YbMn$_{4}$Cm$_{3}$O$_{12}$ [#6] / r2SCAN+U / volume: 11.7 Å³ per atom
ScTa3Mn8 [Cm] / r2SCAN / net spin moment (with spin-orbit coupling): 5.38 μB per formula unit